First-principles data

Task: estimate the HSE06 result for substitutional Hf on the Zr site paired with substitutional F on the O site in monoclinic O<sub>2</sub>Zr (charge 0, spin 1/2, on the O site with 3 Zr at a mean 2.09 Å, about C1 symmetry, nucleus: Zr with 7 O at 2.09 to 2.28 Å, 3.37 Å from the atom with the most spin) (remark: hardly checked against measurements for such a metal; much of the isotropic part may be the PAW potential's error; the isotropic part is numerically unsure by about 3 MHz; the orbital term is left out, and may be large; the isotropic part lacks core polarization).
Answer: ⁹¹Zr Fermi contact term A<sub>iso</sub> 20.9 MHz